DFT results

HSE12s predicts that vacancy-ordered double perovskite Cs₂HfBr₆(111) surface (Fm-3m, no. 225) (d_slab = 12.4 Å) has an electron affinity of 2.5 eV.

DFT-HSE06 gives a neutral vacant oxygen site (Va_O) (site 2 of 4) in Q-phase NaNbO₃ (supercell of 40 atoms) a calculated gap between filled and empty levels of 0.000 eV and a largest spin moment on one atom of 0.000 μB.

DFT (LDA) gives Sr₂Mg₂GaSn (Pmc2₁, no. 26) a volume of 27 Å³ per atom.

DFT-PBEsol predicts that Bi substituting for Te in a sheet of Te2As2Se (1 in 24) has a calculated widest gap near the Fermi level of 0.726 eV and a calculated gap between filled and empty levels of 0.000 eV.